Formula & Symmetry & Method & Remark & Γ-point TO mode frequency [cm^-1] & experiment \\
\hline
rocksalt KCl & Fm-3m, cubic & revTPSS & - & 127 & zone-centre TO phonon 142 cm⁻¹ (infrared reflectivity oscillator fit) \\
rocksalt EuSe & - & vdW-DF3-opt2 & - & 147 & zone-centre TO phonon 127.8 cm⁻¹ (cubic, 300 K, IR measurement) \\
palmierite-type V2Ba3O8 & - & DFT-LDA & the highest polar mode's & 877 & - \\
SbSeI & Pnma, orthorhombic & DFT (PBE) & the highest polar mode's & 211 & - \\
HoPO4 & I4_1/amd, tetragonal & r2SCAN0 & the highest polar mode's & 1102 & - \\
rocksalt BaO & Fm-3m, cubic & revPBE & - & 54.6 & zone-centre TO phonon 146 cm⁻¹ \\
rock-salt CrN & Fm-3m & PBEsol+U, on the crystal relaxed again in that & from a repeat of the vibrations alone & 435 & - \\
LiH & Fm-3m & r2SCAN+D3 & - & 651 & zone-centre TO phonon 584 cm⁻¹ (table mostly at 300 K) \\
cubic CdF2 & - & PBE0 & - & 205 & zone-centre TO phonon 204 cm⁻¹ (fluorite, F1u mode, infrared) \\
rutile ZnF2 & - & PBE+D3 & the highest polar mode's & 364 & - \\
corundum-type Cr2O3 & - & PBE+D3 & the highest polar mode's & 608 & - \\
scheelite-type MoCaO4 & I4_1/a, tetragonal & DFT (PBEsol) & the highest polar mode's & 788 & - \\
NaI & Fm-3m & BEEF-vdW & - & 110 & zone-centre TO phonon 116 cm⁻¹ (NaCl type, infrared absorption) \\
cubic BaF2 & Fm-3m, cubic & optB88-vdW & - & 185 & zone-centre TO phonon 189 cm⁻¹ (infrared absorption maximum) \\
rocksalt KF & - & PBE0 & - & 175 & zone-centre TO phonon 190 cm⁻¹ (cubic) \\
rock-salt RbI & Fm-3m & DFT-LDA & - & 85.4 & zone-centre TO phonon 77.5 cm⁻¹ (NaCl type, infrared absorption) \\